| Compound | Space group | Case | Method | DOS within ~0.2 eV of E_F [states/eV per atom] |
|---|---|---|---|---|
| ZnInGa | C2/m | (001) surface, 17.9 Å film | r2SCAN | 0.369 |